Simulation summary

InAl5N4As2 (R3), +0.8% biaxial strain in the (0001) plane by evGW@r2SCAN → theoretical band gap 2.20 eV
Si3CSn2 (Imm2), -0.75% biaxial strain in the (100) plane by PET-OMAD-S (machine-learned potential) → energy relative to the unstrained cell 1.102 meV/atom, mean in-plane stress, positive in tension -1.135 GPa
TiVC2 (P63/mmc, No. 194) by MACE-MPA-0 (machine-learned potential) → formation energy -0.72 eV per atom
Sr2GeO4 (I4/mmm, No. 139), +1.5% biaxial strain in the (001) plane by vdW-DF3-opt2 → theoretical smallest direct gap 3.096 eV
TaTiN2 (Pmc21, No. 26) by DFT-PBEsol → volume 12.3 Å³ per atom
Al5P3Sb2 (R3m), -4.5% biaxial strain in the (10-10) plane by HISS+SOC → theoretical smallest direct gap 0.959 eV, energy relative to the unstrained cell 51.10 meV/atom, mean in-plane stress, positive in tension -8.156 GPa
Ni5Ag (P4/mmm, No. 123) by DFT-r2SCAN → magnetic moment 0.58 μB per atom
ordered Cd0.5Hg0.5Se0.5Te0.5 (Pm, No. 6), +0.8% uniaxial strain along [001] by sX-LDA → theoretical band gap 0.31 eV